Calculated properties

amorphous W–Mg (71 at.% W and 29 at.% Mg) was studied in r2SCAN (remark: a learned potential made the glass; the alloy has partly unmixed; some cells are partly ordered), where its specific heat capacity in the harmonic approximation at 500 K equals 0.177 kJ/(kg K) and its specific heat capacity in the harmonic approximation at 600 K equals 0.179 kJ/(kg K).
amorphous Al88Hf12 oxide was studied in r²SCAN+rVV10 (remark: a learned potential made the glass), where its specific heat capacity in the harmonic approximation at 500 K equals 0.763 kJ/(kg K) and its specific heat capacity in the harmonic approximation at 600 K equals 0.802 kJ/(kg K).
Within r²SCAN+rVV10, amorphous Si95N5 at 2.297 g/cm³ (remark: a learned potential made the glass) is found to have a specific heat capacity in the harmonic approximation at 500 K of 0.833 kJ/(kg K) and a specific heat capacity in the harmonic approximation at 600 K of 0.856 kJ/(kg K).
amorphous La50Ti50 was studied in r2SCAN (remark: a learned potential made the glass; the alloy has partly unmixed), where its specific heat capacity in the harmonic approximation at 100 K equals 0.204 kJ/(kg K), its specific heat capacity in the harmonic approximation at 150 K equals 0.233 kJ/(kg K), its specific heat capacity in the harmonic approximation at 200 K equals 0.247 kJ/(kg K), its specific heat capacity in the harmonic approximation at 250 K equals 0.254 kJ/(kg K), its specific heat capacity in the harmonic approximation at 300 K equals 0.257 kJ/(kg K) and its specific heat capacity in the harmonic approximation at 400 K equals 0.262 kJ/(kg K).
Within r²SCAN+rVV10, amorphous Al-Si-Y-O-N (cation ratio Al:Si:Y = 40:30:30, N/(N+O) = 0.12) (remark: a learned potential made the glass) is found to have a specific heat capacity in the harmonic approximation at 100 K of 0.215 kJ/(kg K), a specific heat capacity in the harmonic approximation at 150 K of 0.343 kJ/(kg K), a specific heat capacity in the harmonic approximation at 200 K of 0.449 kJ/(kg K), a specific heat capacity in the harmonic approximation at 250 K of 0.535 kJ/(kg K), a specific heat capacity in the harmonic approximation at 300 K of 0.603 kJ/(kg K) and a specific heat capacity in the harmonic approximation at 400 K of 0.699 kJ/(kg K).
Within r²SCAN+rVV10, amorphous Sb–Te–Se (11 at.% Sb, 50 at.% Te and 39 at.% Se) (remark: a learned potential made the glass) is found to have a specific heat capacity in the harmonic approximation at 100 K of 0.188 kJ/(kg K), a specific heat capacity in the harmonic approximation at 150 K of 0.209 kJ/(kg K), a specific heat capacity in the harmonic approximation at 200 K of 0.218 kJ/(kg K), a specific heat capacity in the harmonic approximation at 250 K of 0.222 kJ/(kg K), a specific heat capacity in the harmonic approximation at 300 K of 0.225 kJ/(kg K) and a specific heat capacity in the harmonic approximation at 400 K of 0.227 kJ/(kg K).
amorphous Sb33Sn15Se52 was studied in r²SCAN+rVV10 (remark: a learned potential made the glass), where its specific heat capacity in the harmonic approximation at 100 K equals 0.199 kJ/(kg K), its specific heat capacity in the harmonic approximation at 150 K equals 0.225 kJ/(kg K), its specific heat capacity in the harmonic approximation at 200 K equals 0.236 kJ/(kg K), its specific heat capacity in the harmonic approximation at 250 K equals 0.241 kJ/(kg K), its specific heat capacity in the harmonic approximation at 300 K equals 0.244 kJ/(kg K) and its specific heat capacity in the harmonic approximation at 400 K equals 0.248 kJ/(kg K).
Within r2SCAN, amorphous Co–Fe–B (42 at.% Co, 38 at.% Fe and 20 at.% B) (remark: a learned potential made the glass) is found to have a specific heat capacity in the harmonic approximation at 500 K of 0.488 kJ/(kg K) and a specific heat capacity in the harmonic approximation at 600 K of 0.497 kJ/(kg K).
amorphous gallium indium zinc oxide (Ga0.68In0.25Zn0.07O1.465) was studied in r²SCAN+rVV10 (remark: a learned potential made the glass), where its specific heat capacity in the harmonic approximation at 500 K equals 0.527 kJ/(kg K) and its specific heat capacity in the harmonic approximation at 600 K equals 0.544 kJ/(kg K).
amorphous Ga-In-O (cation ratio Ga:In = 68:32) was studied in r²SCAN+rVV10 (remark: a learned potential made the glass), where its specific heat capacity in the harmonic approximation at 500 K equals 0.514 kJ/(kg K) and its specific heat capacity in the harmonic approximation at 600 K equals 0.531 kJ/(kg K).
Within r2SCAN, amorphous Zr–Si–B (74 at.% Zr, 9 at.% Si and 17 at.% B) (remark: a learned potential made the glass) is found to have a specific heat capacity in the harmonic approximation at 500 K of 0.333 kJ/(kg K) and a specific heat capacity in the harmonic approximation at 600 K of 0.337 kJ/(kg K).
amorphous Ge–Sb–Te–Se (47 at.% Ge, 9 at.% Sb, 15 at.% Te and 29 at.% Se) was studied in r²SCAN+rVV10 (remark: a learned potential made the glass), where its specific heat capacity in the harmonic approximation at 100 K equals 0.207 kJ/(kg K), its specific heat capacity in the harmonic approximation at 150 K equals 0.244 kJ/(kg K), its specific heat capacity in the harmonic approximation at 200 K equals 0.260 kJ/(kg K), its specific heat capacity in the harmonic approximation at 250 K equals 0.269 kJ/(kg K), its specific heat capacity in the harmonic approximation at 300 K equals 0.274 kJ/(kg K) and its specific heat capacity in the harmonic approximation at 400 K equals 0.279 kJ/(kg K).